a-HfO2, initially bare, after adding HBr at 10.0 nm⁻², recoil ejection of H3O from the surface, kick along the outward normal to the group H3O as a whole, which has no covalent bonds to the surface and whose O lies 1.36 Å below the highest atom, 1.19 nm² cell at 0 K, one trajectory after a recoil of 6.074 eV / r2SCAN molecular dynamics (remark: a learned potential made the glass) / largest displacement in the slab (as the H3O comes clear): 0.15 Å
Si(111) with every atop Si site capped by one H atom, ordered monolayer of the alkene C8H3F5 (Si-H* + R-CH=CH2 → Si-CH2CH2R*, R = pentafluorophenyl), 3.13 molecules per nm², 2 per cell / BEEF-vdW on rev-vdW-DF2 geometries (remark: this kind of calculation missed its lab check; such changes were mostly too negative) / change in work function on coating (the step in the vacuum level, with no band bending): 0.94 eV
HCOOH* dissociation into HCO* and OH* on Cl-precovered Ru(0001) (5.9 Cl/nm²), 1.02 nm² cell / RPBE//rev-vdW-DF2 (remark: the barrier may be too high, as the path starts above the reactants' lowest state) / activation barrier from the adsorbed reactant: 1.22 eV / reverse activation barrier from the separately adsorbed products: 0.80 eV / energy of the transition state less that on the clean surface, both relative to the gas: 0.79 eV
an SnS-type monolayer of SnSiSSe (Si and Se above, Sn and S below), uniform polarization reversal at fixed lattice, s is the path length over all atoms / r2SCAN+rVV10 (remark: not checked against measurements) / polar displacement of the metals along the armchair axis at s = 1.87 Å: -0.38 Å / polar displacement of the metals along the armchair axis at s = 2.09 Å: -0.50 Å / polar displacement of the metals along the armchair axis at s = 2.29 Å: -0.63 Å
alpha-alumina in R-3c, Hf_Al–Hf_Al pair, charge 0, spin 1, about Ci symmetry, nucleus: Hf with 6 O at 2.05 to 2.17 Å, part of the defect and with the most spin, mean of 2 alike / HSE06 hybrid DFT (remark: the ground state is unsure) / net spin on the atom (in its Voronoi cell): 0.690 electrons / net s spin on the atom (in its PAW sphere): 0.006 electrons / net p spin on the atom (in its PAW sphere): 0.011 electrons / net d spin on the atom (in its PAW sphere): 0.629 electrons
thermal-mode ALD Mo on Mo(111) (precursor: Mo(CO)6, co-reactant: N2H4), doses: 10 Pa for 2 s then 100 Pa for 10 s, with 5 s purges / a mean-field microkinetic model on RPBE//rev-vdW-DF2 (worse than guessing on published processes) (remark: this model missed its lab check; the model has no sink for the precursor's carbon, so any that stays limits growth; saturation is unsure, as dense layers rebuild the surface; no growth of Mo, with solid C favoured; that may be false, as this functional puts deposition too far uphill) / net Mo growth per cycle (100 °C): 0.00 atoms/nm²
organosilicate glass (SiCOH) with CH2 as a quarter of its bridges (modelled as Si32C16O48H32), reaction Si-O + CH3OH → Si-OCH3 + H-O of one molecule with one Si-O bond, at one 1.62 Å bond picked as typical, with the attacked Si bonded to 3 O and 1 C, and the leaving O to 2 Si at an angle of 143° to the bond / r2SCAN+rVV10 (remark: the glass is a bond-switching model) / theoretical gap of the cell at Γ (before the molecule comes): 5.35 eV / theoretical gap of the cell at Γ (with the molecule beside it, before it reacts): 5.22 eV / theoretical gap of the cell at Γ (in the product): 5.17 eV
CH3 adsorbed on Si-terminated MnP-type RhSi(011) (axes b < a < c) precovered with 4.4 PF3 per nm², 1.58 nm² cell / r2SCAN+rVV10//rev-vdW-DF2 (remark: the same calculation in rev-vdW-DF2 missed its lab check on clean surfaces) / adsorption energy (negative if bound): -2.36 eV / change in adsorption energy from the clean surface (positive if weaker): 0.22 eV
reaction Ti(N(CH3)2)2Cl2* → Ti(CH3NCH2)(N(CH3)2)Cl2* + H* on Si-terminated C54-TiSi2(111) precovered with 17.6 Ti per nm², 1.36 nm² cell / harmonic transition-state theory on RPBE//rev-vdW-DF2 (remark: may be too fast, as any rise to the separated fragments isn't counted) / log10 of the reaction probability per collision from the gas (300 °C): 0.0
reconstructed amorphous SiO2 with F, one impact of a neutral 25 eV Kr atom, incident along the normal, aimed at a point 0.1 Å from the highest Si atom, on a line that passes 0.89 Å from F 0.8 Å above the top and 0.10 Å from Si 0.4 Å below the top, slab at 0 K / r2SCAN+rVV10 on r2SCAN geometries (remark: not checked against measurements; one trajectory, not a mean; a learned potential made the glass) / lasting energy change (of the relaxed slab and whatever left it, at rest, over the untouched slab and the free projectile): 5.36 eV
m-zirconia, H_i–C_O pair, charge +3, on the O site with 3 Zr at 2.05 to 2.16 Å, atom: Zr with 6 O at 2.09 to 2.17 Å and 1 C at 2.24 Å, 2.2 Å from the defect / r2SCAN ΔSCF (remark: such values missed their lab check, which had only other elements) / core-level Zr 3d binding-energy shift (relative to the perfect crystal): -0.10 eV / initial-state part of the Zr 3d shift (relative to the perfect crystal): 0.04 eV / final-state (screening) part of the Zr 3d shift (relative to the perfect crystal): -0.14 eV
La2O3 (amorphous), reaction La-O + H2 → La-H + H-O of one molecule with one La-O bond, mean over 2 typical bonds / r2SCAN+rVV10 (remark: barely checked against measurements; a learned potential made the glass; probably about 0.2 eV too low, to judge by coupled cluster on molecules; the search is unsure in glasses with a metal; many such bonds gave no path; the molecule may have easier ways to react; at some sites the attacked bond doesn't fully break; the product is barely a minimum; at some sites it includes a lasting rearrangement of the glass) / transition-state energy (relative to the free gas and the empty glass): 0.87 eV
Y-Ta co-doped Pbcn Hf0.5Zr0.5O2 (6.25 cat.% Y, 6.25 cat.% Ta), clamped to the polar phase's (001) plane at 0% biaxial strain, in its own lowest orientation, one quasi-random Hf14Zr14Y2Ta2O64 cell / r2SCAN+rVV10 / effective coordination number of Ta: 5.7 / mean bond length of Ta: 1.993 Å / effective coordination number of O: 2.8 / mean bond length of O: 2.094 Å
zinc blende SiGe in F-43m, Fe_Si, an ordered alloy, charge 0, spin 2, about C3v symmetry, nucleus: Ge with 4 Si at 2.39 to 2.40 Å, 6.06 Å from the atom with the most spin, mean of 6 alike / HSE06 hybrid DFT (remark: the isotropic part lacks core polarization) / isotropic ⁷³Ge hyperfine coupling a: -1.36 MHz / axial ⁷³Ge hyperfine coupling b (A∥ = a + 2b): -0.24 MHz
the gas-phase protolysis Ir(CH2CHCHCH2)Cp + HI → Ir(CH2CHCHCH2)I + CpH / PW6B95-D3(BJ)//ωB97X-D3(BJ) (remark: the same calculation in ωB97M-V missed its lab check on transition metals' reaction enthalpies) / reaction enthalpy at 298 K: 84.1 kJ/mol
polar o-Hf0.75Zr0.25O2 with 6.25% of the cations replaced by Ti, stress-free, one quasi-random Hf23Zr7Ti2O64 cell / HSE06 hybrid DFT (remark: not checked against measurements) / Hill bulk modulus: 180 GPa / Hill shear modulus: 107 GPa
Al(CH3)3* → Al(CH3)2* + CH3* on Al3Ta(110) with Al termination and a CH3O precoverage of 8.6 per nm², 1.4 nm² cell / r2SCAN+rVV10//rev-vdW-DF2 (remark: the same calculation in rev-vdW-DF2 missed its lab check on clean surfaces' barriers; the layer has a lower arrangement that the search missed; the saddle has no imaginary mode on a rigid slab; the surface itself rearranges; the layer rearranges into a higher form than its reference, and a lower one may exist; the clean surface was searched harder than the layer; getting through the layer probably has a higher barrier; it binds differently on the clean surface; the clean surface's value is doubtful) / energy of the transition state less that on the clean surface, both relative to the gas: 2.62 eV
one additional O atom incorporated in an amorphous Hf41Si11N48 matrix, in one cell, at the highest saddle of the easiest endless path, with nearby atoms Si 1.61, Hf 2.38, Hf 2.43, Hf 2.52 Å away / r2SCAN meta-GGA (remark: a learned potential made the glass) / Bader charge of O: -1.57 e / rough partial volume of O: 3.5 Å³ / largest displacement of a host atom (one of Si): 0.49 Å
reaction SiH2I2* → SiH2I* + I* on Si-terminated PtSi(011) (axes b < a < c) precovered with 5.1 F per nm², 1.58 nm² cell / harmonic transition-state theory on r2SCAN+rVV10//rev-vdW-DF2 (remark: the same calculation in rev-vdW-DF2 missed its lab check on clean surfaces' barriers; it may split as it lands; the barrier may be too high, as the path starts above the reactants' lowest state; the surface itself rearranges; the layer rearranges into a higher form than its reference, and a lower one may exist) / log10 of the forward rate constant in s⁻¹ (200 °C): 0.5 / log10 of the forward rate constant in s⁻¹ (300 °C): 2.7 / log10 of the forward rate constant in s⁻¹ (400 °C): 4.2
Y at the coincidence-type interphase boundary between (111)-oriented Cu and (0001)-oriented, Ta-terminated trigonal Ta2N, one solute atom per 0.72 nm², matched at 13:9 surface cells, rotated by 13.9°, Ta2N strained by -1.2% and -1.2% / r2SCAN meta-GGA (remark: not checked against measurements; an idealized interface, with no sites tried inside the Ta2N; the conductor would break within itself first) / free-surface segregation energy from a substitutional site in bulk Cu (negative if bound) (solute on the Cu fracture surface): -1.69 eV
wurtzite AlN in P63mc, Ir on Al's site, charge -2, spin 1, about C3v symmetry, nucleus: Al with 4 N at 1.84 to 1.92 Å, 2.76 Å from the atom with the most spin, mean of 3 alike / DD-PBE0 on HSE06 geometries (remark: the isotropic part lacks core polarization) / isotropic ²⁷Al hyperfine coupling a: -0.86 MHz / axial ²⁷Al hyperfine coupling b (A∥ = a + 2b): 0.61 MHz
the aqueous cleavage of the Si-H bond of SiH2(GeH3)-H (a cluster model of SiGe) by NH2O⁻, 3 further explicit waters, etchant at 1 mol/L, associative path / DLPNO-CCSD(T)/CBS//B3LYP-D4 plus ωB97M-V/SMD solvation (remark: this method missed its lab check) / Gibbs energy barrier at 25 °C (largest rise from the reactants or any minimum reached first): 81.2 kJ/mol / log10 of the Eyring rate per bond in s⁻¹ (25 °C, 1 mol/L of etchant): -1.4
interstitial H in amorphous Ga-Zn oxide (Ga:Zn = 5:1), 174-atom sample no. 5 / HISS + transition-state theory with r2SCAN prefactors (remark: a learned potential made the glass; the activation energy is too high, to judge by measurements) / log10 of the diffusivity's Arrhenius prefactor in cm²/s (charge +1, 100 to 400 °C): -1.8
cubic diamond (carbon), Pd_C, charge +1, spin 1/2, about C3v symmetry, nucleus: Pd with 12 C at 1.85 to 2.56 Å, part of the defect, 1.86 Å from the atom with the most spin / DD-PBE0 on HSE06 geometries (remark: transition-metal guests' couplings missed their lab check; the orbital term is left out, and may be large) / axial ¹⁰⁵Pd hyperfine coupling b (A∥ = a + 2b): -48.8 MHz